Computed values

GeSi (#15)
functional: DFT (r2SCAN)
remark: doubtful: it includes the strain energy of another functional's geometry
formation energy per atom: 0.0 eV/atom

2H-SSeW
functional: MS2
remark: doubtful: it includes the strain energy of another functional's geometry
formation energy per atom: -0.7 eV/atom

sapphire (Al2O3)
functional: DFT (r2SCAN)
remark: doubtful: it includes the strain energy of another functional's geometry
formation energy per atom: -3.4 eV/atom
observed: formation enthalpy = -1674 kJ/mol (Cr2O3 type, 298 K)

S2Se2SnZr (#10), 2D form, 1-layer slab
functional: DFT (LDA)
remark: doubtful: it includes the strain energy of another functional's geometry
formation energy per atom: -0.9 eV/atom

BiK2SbTe4 (#12)
functional: SevenNet-l3i5 (machine-learned potential)
formation energy per atom: -0.6 eV/atom

H5O10P3 (#2)
functional: rev-vdW-DF2
formation energy per atom: -1.7 eV/atom

PdNi3Si4 (P21/m)
functional: DFT (r2SCAN)
remark: doubtful: it includes the strain energy of another functional's geometry
formation energy per atom: -0.5 eV/atom

Pb4SeTe3 (#221)
functional: PET-MAD-S 1.6 (machine-learned potential)
formation energy per atom: -0.5 eV/atom

Sb8Se6Te5S, sheet
functional: DFT-PBE
remark: doubtful: it includes the strain energy of another functional's geometry
formation energy per atom: -0.1 eV/atom

WC-type NTa
functional: SevenNet-0 (machine-learned potential)
formation energy per atom: -1.0 eV/atom
observed: NTa (phase not stated): formation enthalpy = -58.2 kcal/mol (298 K)

HfSnO4 (Pmmm)
functional: SevenNet-0 (machine-learned potential)
formation energy per atom: -2.6 eV/atom

Al2Ga3InN6 (#157)
functional: DFT (r2SCAN)
formation energy per atom: -0.9 eV/atom